DFT results

Compound; System; Theory; Normal stress at 0% elongation [GPa]; Normal stress at 3% elongation [GPa]; Normal stress at 6% elongation [GPa]; Normal stress at 9% elongation [GPa]; Normal stress at 12% elongation [GPa]; Normal stress at 15% elongation [GPa]
CsCl-prototype IrAl as a perfect lattice; T = 0 K, pulled ⊥ (112), fixed transverse lattice, no shear, minimal cell (no slip possible), σ > 0 in tension; GGA-PBEsol; 0.0; 10.6; 18.1; 23.9; 27.8; 30.4